Within r²SCAN, hexagonal wurtzite AlN with a cation-site Si fraction of 4.17% and an anion-site C fraction of 4.17% (σ = 0, monodomain, single SQS configuration, Al46Si2C2N46) (remark: not checked against measurements) is found to have a C11 of 408 GPa, a C12 of 137 GPa, a C13 of 104 GPa, a C33 of 384 GPa and a C44 of 124 GPa. Within PBE0-D3(BJ), the gas-phase reaction [AlMe2(NEt2)]2 → 2 AlMe2(NEt2) (remark: not checked against measurements) is found to have a dissociation enthalpy at 298 K of 231.9 kJ mol⁻¹ and a reaction entropy at 298 K and 1 bar of 259 J/(mol K).